[r2SCAN] MoSeO₅ [Cm, #8]: total magnetic moment per atom = 0.0 Bohr magnetons per atom
[r2SCAN] V₂TiGe₃Sb₃ [P4/nmm, #129]: total magnetic moment per atom = 0.0 Bohr magnetons per atom
[r2SCAN+rVV10] TaOI₂ [C2/m, #12]: total magnetic moment per atom = 0.0 Bohr magnetons per atom
[PBE] BaCl3 [R-3m]: total magnetic moment per atom = 0.2 Bohr magnetons per atom
[r2SCAN+rVV10] Rb₃(OH)₃·2H₂O [Imm2, #44]: total magnetic moment per atom = 0.0 Bohr magnetons per atom
[r2SCAN] LaOsIrSi (lanthanum osmium iridium silicide) [Cmcm, #63]: total magnetic moment per atom = 0.0 Bohr magnetons per atom
[r2SCAN] Ca₂Ag₆Al₁₁ intermetallic [R3̄m, #166]: total magnetic moment per atom = 0.0 Bohr magnetons per atom
[PBE] CeIrPtB₂ (cerium iridium platinum boride) [Fdd2, #43]: total magnetic moment per atom = 0.1 Bohr magnetons per atom
[PBE] TaRe₂B₆ (tantalum rhenium boride) [Cmcm, #63]: total magnetic moment per atom = 0.0 Bohr magnetons per atom
[r2SCAN] Cs₂MgMn₄Sb₄ (cesium magnesium manganese antimonide) [Amm2, #38]: total magnetic moment per atom = 0.0 Bohr magnetons per atom
[r2SCAN] Lu₃InC (lutetium indium carbide) [Pm3̄m, #221]: total magnetic moment per atom = 0.0 Bohr magnetons per atom
[PBE] KLaTe₂ (potassium lanthanum telluride) [P6₃/mmc, #194]: total magnetic moment per atom = 0.0 Bohr magnetons per atom